crystal  system  theory  remark  Os-189 anisotropic HFCC b (A∥ = a + 2b) [MHz]
w-aluminum nitride  Os_Al, charge 0, spin 1/2, about Cs symmetry, nucleus: Os with 4 N at 2.00 to 2.14 Å, part of the defect and with the most spin  DFT-HSE06  transition-metal guests' couplings missed their lab check; the orbital term is left out, and may be large; the isotropic part lacks core polarization; in a test radical the isotropic part was over 25% off the all-electron value  82.7